Crystal, System, Theory, Remark, N_contacts/A for N(film)–Al(electrode) [per nm²], Minimum N(film)–Al(electrode) interatomic distance d_min [Å], Mean contact distance between the film's nitrogen and the electrode's aluminum atoms [Å], N_contacts/A for Sc(film)–Al(electrode) [per nm²], Minimum Sc(film)–Al(electrode) interatomic distance d_min [Å], Mean contact distance between the film's scandium and the electrode's aluminum atoms [Å]
a shorted capacitor of wurtzite Al0.67Sc0.33N (0001) between Al(111) electrodes, "8 cation planes thick, ordered alloy with zigzag chains of the rarer cation, fcc Al strained to fit the film, abrupt single-domain model, with 2/3 N added for each outermost cation at its top interface, polarized toward the top interface, at the interface that the polarization points toward", r2SCAN+rVV10, not checked against measurements; an electrode reconstructed, 21.7, 1.88, 1.88, 3.6, 3.19, 3.19